Simulation summary

Na<sub>2</sub>LiPbBr<sub>5</sub> (Cmc2<sub>1</sub>); r2SCAN+rVV10; Pb 6s orbital occupancy per atom: 2.0; occupied Pb 6s band center relative to the valence band maximum: -6.38 eV; Pb 6p orbital occupancy per atom: 1.4; Br 4p orbital occupancy per atom: 5.6; occupied Br 4p band center relative to the valence band maximum: -1.65 eV
AuSn (Fddd); r²SCAN; Au 5d orbital occupancy per atom: 9.6; normalized first moment of the occupied Au 5d projected density of states about E<sub>F</sub>: -4.98 eV; Sn 5s orbital occupancy per atom: 1.7; normalized first moment of the occupied Sn 5s projected density of states about E<sub>F</sub>: -7.00 eV; Sn 5p orbital occupancy per atom: 2.5; normalized first moment of the occupied Sn 5p projected density of states about E<sub>F</sub>: -3.58 eV
BaCu<sub>6</sub>Ge<sub>2</sub>S<sub>8</sub> (Pbcm); r²SCAN; Ba 5p orbital occupancy per atom: 6.0; occupied Ba 5p band center relative to the valence band maximum: -13.21 eV; Cu 3d orbital occupancy per atom: 9.8; occupied Cu 3d band center relative to the valence band maximum: -1.94 eV; Ge 4s orbital occupancy per atom: 1.2; occupied Ge 4s band center relative to the valence band maximum: -10.86 eV
LuAlCO (P6<sub>3</sub>mc); r²SCAN; Lu 5d orbital occupancy per atom: 1.6; occupied Lu 5d band center relative to the valence band maximum: -4.31 eV; Lu 4f orbital occupancy per atom: 14; occupied Lu 4f band center relative to the valence band maximum: -3.69 eV; Al 3p orbital occupancy per atom: 1.3; occupied Al 3p band center relative to the valence band maximum: -5.25 eV
LaNiCN (P4/nmm); r²SCAN; C 2p orbital occupancy per atom: 2.9; normalized first moment of the occupied C 2p projected density of states about E<sub>F</sub>: -5.31 eV; N 2p orbital occupancy per atom: 3.7; normalized first moment of the occupied N 2p projected density of states about E<sub>F</sub>: -4.78 eV
FeTiAsO<sub>6</sub> (P-31c); r2SCAN+U; As 4p orbital occupancy per atom: 1.1; occupied As 4p band center relative to the valence band maximum: -5.56 eV; O 2p orbital occupancy per atom: 5.0; occupied O 2p band center relative to the valence band maximum: -2.69 eV
RbNa<sub>2</sub>NpI<sub>6</sub> (R3); r2SCAN+U; Rb 4p orbital occupancy per atom: 6.0; occupied Rb 4p band center relative to the valence band maximum: -10.31 eV; Np 6d orbital occupancy per atom: 1.8; Np 5f orbital occupancy per atom: 4.2; occupied Np 5f band center relative to the valence band maximum: -0.50 eV; I 5p orbital occupancy per atom: 5.5
VIr<sub>5</sub>Ga<sub>4</sub> (P4/mmm); r²SCAN; Ga 4p orbital occupancy per atom: 2.2; normalized first moment of the occupied Ga 4p projected density of states about E<sub>F</sub>: -5.34 eV
K<sub>3</sub>Ba<sub>2</sub>CeO<sub>6</sub> (C2/m); r²SCAN; Ce 4f orbital occupancy per atom: 0.9; normalized first moment of the occupied Ce 4f projected density of states about E<sub>F</sub>: -0.57 eV; O 2p orbital occupancy per atom: 5.0; normalized first moment of the occupied O 2p projected density of states about E<sub>F</sub>: -0.92 eV
C<sub>3</sub>H<sub>7</sub>NNiO<sub>7</sub> (P2<sub>1</sub>2<sub>1</sub>2<sub>1</sub>); r2SCAN+U+rVV10; C 2p orbital occupancy per atom: 2.0; occupied C 2p band center relative to the valence band maximum: -6.28 eV; O 2p orbital occupancy per atom: 4.7; occupied O 2p band center relative to the valence band maximum: -3.65 eV
Y<sub>8</sub>FeGa<sub>2</sub> (C2/m); r²SCAN; Y 4d orbital occupancy per atom: 2.1; normalized first moment of the occupied Y 4d projected density of states about E<sub>F</sub>: -1.32 eV; Fe 3d orbital occupancy per atom: 6.7; normalized first moment of the occupied Fe 3d projected density of states about E<sub>F</sub>: -2.26 eV; Ga 4s orbital occupancy per atom: 1.2; normalized first moment of the occupied Ga 4s projected density of states about E<sub>F</sub>: -6.40 eV
VO(PO4) (C2/c); r²SCAN; V 3d orbital occupancy per atom: 2.8; occupied V 3d band center relative to the valence band maximum: -3.84 eV; P 3p orbital occupancy per atom: 1.0; occupied P 3p band center relative to the valence band maximum: -5.31 eV; O 2p orbital occupancy per atom: 4.9; occupied O 2p band center relative to the valence band maximum: -2.89 eV
CePa<sub>4</sub>O<sub>10</sub> (I4/mmm); r²SCAN; Pa 5f orbital occupancy per atom: 1.7; normalized first moment of the occupied Pa 5f projected density of states about E<sub>F</sub>: -3.40 eV; O 2p orbital occupancy per atom: 4.6; normalized first moment of the occupied O 2p projected density of states about E<sub>F</sub>: -5.90 eV
Cr4N (I41md); r²SCAN; Cr 3d orbital occupancy per atom: 4.9; normalized first moment of the occupied Cr 3d projected density of states about E<sub>F</sub>: -2.18 eV; N 2p orbital occupancy per atom: 4.2; normalized first moment of the occupied N 2p projected density of states about E<sub>F</sub>: -6.19 eV
C<sub>9</sub>H<sub>3</sub>N<sub>3</sub> (P2<sub>1</sub>); r2SCAN+rVV10; C 2p orbital occupancy per atom: 2.7; occupied C 2p band center relative to the valence band maximum: -4.34 eV; H 1s orbital occupancy per atom: 0.7; occupied H 1s band center relative to the valence band maximum: -5.36 eV; N 2p orbital occupancy per atom: 3.5; occupied N 2p band center relative to the valence band maximum: -2.18 eV
ordered Sr<sub>0.75</sub>Ca<sub>0.25</sub>Al<sub>2</sub> (R3m); r²SCAN; Al 3p orbital occupancy per atom: 2.5; normalized first moment of the occupied Al 3p projected density of states about E<sub>F</sub>: -2.53 eV